perturbation theory (r2SCAN) gives Pb4S7 (C2) (temperature: 300, bands: hse06, carriers: holes, doping: 19) an ε_inf specified in the AMSET settings of 9.5.
r2SCAN predicts that Cu2MnS2 (C2) has a net spin moment of 0.00 Bohr magnetons per atom.
r2SCAN gives ordered Sn0.5Si0.5As (P2/m) an enthalpy of formation of -0.04 eV per atom.
r2SCAN gives Na2Li10Sn3Sb (P4/mmm) a lowest of the three principal plasma energies of 4.09 eV, a second-largest principal plasma energy ħω_p as a fraction of the largest of 0.97, a solar absorptivity of a planar surface of 46 %, a visible light transmittance of a film 10 nm thick of 88 %, a plasmonic quality factor −ε1/ε2 at 633 nm of 0.00 and a reflectance at 633 nm of 3 %.